formula  space group  case  method  remark  result
GaZnPtYb  Pnma  (001) slab  DFT-r2SCAN  -  adsorption energy of whole H2 in r2SCAN -0.12 eV
ThCeN2  R-3m  O as a dilute alloying solute  DFT-r2SCAN  -  heat of solution of O on N's site -6.41 eV; heat of solution of O on N's site at saturation -0.03 eV; change of volume by one atom of O on N's site -1.2 Å³
TiFe2Ni8Ga4Ge  P4/mmm  (221) surface  DFT-r2SCAN  -  surface energy 1.83 J/m2
InZnGeN3  P21  -  DFT-r2SCAN  -  shear modulus 80 GPa; Young's modulus 206 GPa
Sc6Se5  C2/m  -  DFT-r2SCAN  -  volume 21.3 Å³/atom
In6Al6SbAs11  P2221  -  r²SCAN+rVV10  -  density 4.84 g/cm³; energy above competing phases 17 meV/atom; cohesive energy 3.57 eV/atom
α-silver metavanadate  -  -  r²SCAN+rVV10  -  net magnetic moment 0.00 μB/atom
Al12C5S8  I-4  -  r²SCAN+rVV10  -  net magnetic moment 0.00 μB/atom
LiMnPd14S16  C2  (10-1) surface  DFT-r2SCAN  -  surface energy 0.79 J/m2
Zn2IrBa  Cmcm  -  DFT-r2SCAN  -  volume 23.0 Å³/atom
V2CrO5  Cmcm  -  DFT-r2SCAN  -  volume 10.9 Å³/atom
GaHf6N3  P21/m  -  DFT-r2SCAN  -  volume 15.3 Å³/atom
MgCu2GeSe4  Pmn21  -  DFT-HSE06  -  theoretical band gap 1.37 eV
Ga5In7S18  Cm  -  r²SCAN+rVV10  -  density 4.24 g/cm³; energy above competing phases 4 meV/atom; cohesive energy 3.76 eV/atom
IrSn3  Cmce  -  DFT-r2SCAN  -  density 10.39 g/cm³; cohesive energy 4.40 eV/atom; states at Fermi level 0.294 per eV per atom
Ga5Ti12C6Te  P-6m2  -  DFT-PBEsol  -  bulk modulus 150 GPa
InNi2Si2  I4/mmm  -  DFT-r2SCAN  -  volume 14.7 Å³/atom
Ba3GeI2  C2/m  -  r²SCAN+rVV10  -  shear modulus 13 GPa; Young's modulus 32 GPa
Al2GaC  P63/mmc  -  DFT-r2SCAN  -  volume 13.3 Å³/atom
Ga2Nd2SrO7  Cmcm  -  TASK  4f levels left out  theoretical excess of the least direct gap over the band gap in TASK 0.00 eV
GaPtHf  P-62c  -  DFT-r2SCAN  -  bulk modulus 179 GPa
CdCuLiSiSe4  Pc  -  r²SCAN+rVV10  -  volume 23.0 Å³/atom
SnSbTe3  P21/m  -  r²SCAN+rVV10  -  shear modulus 11 GPa; Young's modulus 30 GPa
Pd2IrSb3  Pnma  -  DFT-r2SCAN  -  formation energy -0.38 eV/atom